First-principles data

A metal with a share of the trapped electrons at interstitial H (charge -1; with two electrons trapped on metals) in a-InGaZnO$_4$ obtained at a quenching rate of 3 K ps⁻¹ was studied in LAK on r²SCAN geometries (remark: such values missed their lab check, which had only other elements; a learned potential made the glass; some sites may ionize in a larger cell; some sites aren't minima in HSE06; most sites include a lasting rearrangement of the glass; most sites are probably less stable than at charge +1), where its mean abs(C_Q) of ¹¹⁵In bonded to 5 O (6 sites) equals 234 MHz.
Within r²SCAN+rVV10, the reaction Si-O + H2 → Si-H + H-O of one molecule with one Si-O bond in a-SiO$_2$ (post-reaction structure for a 1.63 Å scissile bond chosen as representative, where the attacked silicon had 4 O ligands and the leaving oxygen bound 2 Si at 142° to the bond) (remark: a learned potential made the glass) is found to have a d(Si–O) between the attacked and leaving atoms of 2.73 angstrom, an internuclear distance r between the target silicon and the molecule's hydrogen atom that attacks it of 1.46 angstrom, a r(attacking H···transferred H) of 3.13 angstrom and a r(leaving O···transferred H) of 0.97 angstrom.
The reaction PH3(g) + CH3* → PH2* + CH4(g) (exchange with a surface group; the molecule's H atom bonds to the surface group's C atom, and the rest of the molecule stays on the surface) at a surface Ga atom on otherwise clean GaAs(001)-c(4×4)α (a neighbouring As bears H, the dimer is the middle one of its block, 1.28 nm² cell) was studied in transition-state theory on HSE06-D3(BJ)//r²SCAN+rVV10 (remark: not checked against measurements), where its log₁₀ of the rate of crossing the barrier from the gas, per free site, in s⁻¹, at p = 1 Torr and T = 400 °C equals -3.6, its log₁₀ of the rate of crossing the barrier from the gas, per free site, in s⁻¹, at p = 1 Torr and T = 550 °C equals -2.5, its log₁₀ of the rate of crossing the barrier from the gas, per free site, in s⁻¹, at p = 1 Torr and T = 700 °C equals -1.7, its log10[k(400 °C)/s⁻¹], starting from the adsorbed state equals 1.1, its log10[k(550 °C)/s⁻¹], starting from the adsorbed state equals 3.1 and its log10[k(700 °C)/s⁻¹], starting from the adsorbed state equals 4.5.
Within RPBE on rescaled rev-vdW-DF2 geometries, substitutional Cu on one Si site 1.4 Å below the Si-terminated NiSi$_2$(111) surface (remark: the same calculation in rev-vdW-DF2 missed its lab check on pure metals) is found to have a Cu_Si defect formation energy with chemical potentials from solid Cu and solid Si of 0.23 eV and an energy of segregation from the corresponding site 4.6 Å deep to this site (negative if favorable) of 0.43 eV.
The reaction SiH4(g) → SiH3* + H* (dissociative adsorption; SiH3 goes to the Si rest atom and H to the Si adatom) at an adatom and the nearest rest atom (bare Si and bare Si) on clean Si(111)-2×2 with adatoms (1.54 nm² cell) was studied in r²SCAN+rVV10 (remark: this method missed its lab check on barriers), where its barrier height referenced to the adsorbed state equals 0.74 eV, its saddle-point energy relative to the separated reactants equals 0.49 eV, its backward reaction barrier equals 2.40 eV and its maximum uphill energy along the reaction pathway, from any state to any later one equals 0.74 eV.
CF$_2$ on the (111) surface of rhodium was studied in rev-vdW-DF2, where its net adsorbate charge (Bader partitioning of the electron density) equals -0.32 e, its adsorption-induced work function change at a coverage of one adsorbate per 1.01 nm² equals 0.20 eV and its upper end of the adsorbate's harmonic vibrational spectrum equals 991 1/cm.
The reaction Si-O + HCl → Si-Cl + H-O of one molecule with one Si-O bond in carbon-doped oxide (SiCOH) with one CH3 per Si (amorphous Si$_{22}$C$_{22}$O$_{33}$H$_{66}$ model) (lowest obtained in a survey of bonds of the same type) was studied in r²SCAN on r²SCAN+rVV10 geometries (remark: the same calculation in r2SCAN+rVV10 missed its lab check on reaction energies; the glass is a bond-switching model), where its reaction energy ΔE referenced to the isolated molecule and the bare glass, negative if favorable equals -0.12 eV.
Within r²SCAN+rVV10//rev-vdW-DF2, CH3CO adsorbed on Ru(10-15) (remark: the same calculation in rev-vdW-DF2 missed its lab check) is found to have a formation energy taking CH$_4$(g), H$_2$O(g) and H$_2$(g) as reference states of 1.24 eV.